Q: What does r²SCAN shifted to the HSE06 gap give for AgSc(SeO3)2 (space group No. 62)?
A: The RI (long-wavelength limit) is 1.91, the electronic part of the relative permittivity (εel) is 3.63, the n(589 nm) is 1.94, the birefringence in the long-wavelength limit is 0.103, the Δn at 589 nm is 0.112 and the Abbe value is 36.

Task: estimate the r²SCAN+rVV10 shifted to the HSE06 gap result for P2Se (space group P21/m).
Answer: RI (long-wavelength limit) 4.22, electronic part of the relative permittivity (εel) 17.8, n(589 nm) 3.65, birefringence in the long-wavelength limit 1.610, Δn at 589 nm 1.102 and direct optical absorption onset E_onset at 1 μm⁻¹ 0.92 eV

Task: estimate the r²SCAN shifted to the HSE06 gap result for GGG (Gd3Ga5O12).
Answer: RI (long-wavelength limit) 1.93, electronic part of the relative permittivity (εel) 3.71, n(589 nm) 1.96, Abbe value 46, direct optical absorption onset E_onset at 1 μm⁻¹ 5.20 eV and calculated offset of the absorption onset above the band gap 0.03 eV
When it is measured, the refractive index is 1.97 (garnet, single crystal, at 589 nm).

Q: What does r²SCAN shifted to the HSE06 gap give for CdV2O6 (space group No. 12)?
A: The RI (long-wavelength limit) is 2.10, the electronic part of the relative permittivity (εel) is 4.42, the n(589 nm) is 2.18, the birefringence in the long-wavelength limit is 0.132, the Δn at 589 nm is 0.135 and the Abbe value is 20.